First-principles data

We ran DD-PBE0 on HSE06 geometries on a F–Y defect pair (F_O–Y_Ti) in anatase titanium dioxide [I41/amd, No. 141] (spin-1/2 center with charge +1 and roughly C_2v symmetry) (remark: a lower, rearranged state exists) and found that its net spin on all the F atoms is 0.00 electrons, its net spin on all the O atoms is 1.05 electrons, its net spin on all the Ti atoms is -0.05 electrons and its net spin on all the Y atoms is 0.00 electrons. When a Mg–F defect pair (Mg_Ga–F_i) in wurtzite gallium nitride (q = -1, S = 1/2, approximate Cs symmetry) is calculated with DD-PBE0 on HSE06 geometries, the net spin on all the F atoms is 0.08 electrons, the net spin on all the Ga atoms is -0.01 electrons, the net spin on all the Mg atoms is 0.00 electrons and the net spin on all the N atoms is 0.93 electrons. We ran HSE06 on a F–Ge defect pair (F_O–Ge_La) in A-type lanthana (charge state +1, total spin 1/2, O site with CN = 6 (avg. O–La 2.73 Å), point group ≈ Cs) (remark: this charge is never the stable one) and found that its net spin on all the F atoms is 0.02 electrons, its net spin on all the Ge atoms is 0.43 electrons, its net spin on all the La atoms is 0.06 electrons and its net spin on all the O atoms is 0.50 electrons. We ran HSE06 on F on O's site next to Ga on Mg's site in MgO [Fm-3m] (charge +1, spin 1/2, about C4v symmetry) (remark: this charge is never the stable one) and found that its net spin on all the F atoms is 0.09 electrons, its net spin on all the Ga atoms is 0.41 electrons, its net spin on all the Mg atoms is 0.08 electrons and its net spin on all the O atoms is 0.41 electrons. We ran r2SCAN on HSE06 geometries on F on O's site next to In on Hf's site in monoclinic HfO2 [P21/c] (charge -1, spin 1/2, on the O site with 3 Hf at a mean 2.08 Å, about C1 symmetry) (remark: this charge is never the stable one) and found that its net spin on all the F atoms is 0.05 electrons, its net spin on all the Hf atoms is 0.18 electrons, its net spin on all the In atoms is 0.38 electrons and its net spin on all the O atoms is 0.39 electrons.